DFT results

near-interfacial V_O defect containing 2 added H atoms, a-Al$_2$O$_3$ on a-InGaZn$_4$O$_7$ (6.4 Å into the amorphous InGaZn4O7 from interface 1) was studied in HSE06 (remark: one site in one model; a metastable level; the passivant doesn't stay bonded at the defect; a nearby site is lower; a lower state of another sort isn't counted; includes a wider rearrangement of the stack; this method missed its lab check), where its (+3/+2) charge transition level above the a-InGaZn$_4$O$_7$ VBM equals 1.22 eV.

an O vacancy near the interface of amorphous HfO2 on amorphous InGaZn4O7 (6.7 Å into the amorphous InGaZn4O7 from interface 1, at a site bonded to 2 Ga + 1 Zn) was studied in HISS (remark: one site in one model; a metastable level in HSE06; the same calculation in HSE06 missed its lab check), where its (+1/0) charge transition level above the a-InGaZn$_4$O$_7$ VBM equals 2.35 eV.